optB86b-vdW on r²SCAN geometries predicts that Cr hopping between interstitial positions in cubic Nb (No. 229) (remark: the same calculation in r2SCAN missed its lab check) has an E_saddle,max − E_sub of 2.63 eV.